## ZnCdSn2P2As2 (C2)
GGA-PBEsol results
Hill shear modulus: 30.77 GPa
VRH-averaged elastic modulus E: 79.34 GPa
largest normal-mode wavenumber at the simulation cell's Brillouin-zone center: 322.3 cm-1
energy of mixing ΔE_mix (reference states: CdSnPAs and ZnSnPAs, both in space group I212121): 5.461 meV per atom
Poisson's ratio (Hill): 0.289
polycrystalline longitudinal sound velocity: 4.462 km/s

## ordered Hf₀.₂₅Zr₀.₇₅Se₁.₅Te₀.₅ (P3m1, no. 156), +1.5% biaxial strain in the (0001) plane
rVV10 results
remark: without LO-TO splitting
highest Γ-point phonon frequency: 232 cm-1

## Hf₃NbPd₈ (Immm, no. 71)
GGA-PBEsol results
V/N: 16.3 Å^3/atom

## ZrPt₂ (I4/mmm, no. 139)
HISS results
DOS within ~0.2 eV of EF: 0.371 states/eV per atom
Fermi velocity averaged over the Fermi surface: 4.833 10⁵ m/s

## RbLiGeF₆ (P312, no. 149)
GGA-PBEsol results
Hill shear modulus: 13.43 GPa
VRH-averaged elastic modulus E: 34.73 GPa
elastic stiffness c11: 49.12 GPa
elastic stiffness c12: 20.04 GPa
elastic stiffness c13: 17.17 GPa

## WRu2Ni (P4/mmm)
optB86b-vdW results
Debye temperature ΘD from the average sound velocity: 467.2 K

## Mg₂SnPbPAs₃ (P1, no. 1)
PET-OMAD-S (machine-learned potential) results
Hill shear modulus: 19.65 GPa
VRH-averaged elastic modulus E: 51.81 GPa
largest normal-mode wavenumber at the simulation cell's Brillouin-zone center: 335.0 cm-1
energy of mixing ΔE_mix (reference states: Mg₂Sn₂PAs₃ and Mg₂Pb₂PAs₃, both in space group C2): 1.517 meV per atom
Poisson's ratio (Hill): 0.318
polycrystalline longitudinal sound velocity: 3.937 km/s

## K2MgCl2I2 (I4/mmm)
HSE06 hybrid DFT results
lattice parameter a: 5.052 Å
unit cell dimension c: 17.94 Å
ρ: 3.099 g/cm^3
average nearest-neighbor distance: 2.901 Å
average bond length from Cl to its 2 closest atoms: 2.526 Å

## Cs₂KTlF₄ (Cm, no. 8)
r2SCAN+D3(BJ)-ATM results
V/N: 24.2 Å^3/atom

## MgHfSiO₅ (Cc, no. 9), on the lattice of MgTiSiO5
HSE06 hybrid DFT results
theoretical smallest valence-to-conduction band gap at the same k-point: 6.414 eV

## ScRuNiIn (F-43m)
GGA-PBEsol results
compression modulus: 155 GPa

## Ag₂SbGaO₄ (P-3m1, no. 164)
GGA-PBEsol results
ΔHf: -0.87 eV per atom